Computed values

formula; system; theory; remark; non-dissociative adsorption energy (negative if bound) [eV]
a-SiO₂ with a surface OH coverage of 4.1 per nm²; "tris(acetylacetonato)iridium adsorbed on a full inhibitor layer of (dimethylamino)trimethylsilane (bound by SiMe3(NMe2) + H* → SiC3H9* + C2H7N; 2.8 per nm²), less one molecule per cell,, 1.45 nm² cell"; r2SCAN+rVV10; "not checked against measurements; one patch of a glass that a learned potential made; the slab has a lower form"; -0.80